Calculated properties

| formula | space group | method | result |
|---|---|---|---|
| PbMnF6 | Fm-3m | r²SCAN | maximum local magnetic moment 2.47 Bohr magnetons; magnetisation μ0M 0.00 T; FM stabilisation energy against the most favourable competing order -3 meV per magnetic atom |
| InPaO4 | I41/amd | HSE06 | theoretical band-gap energy 3.88 eV |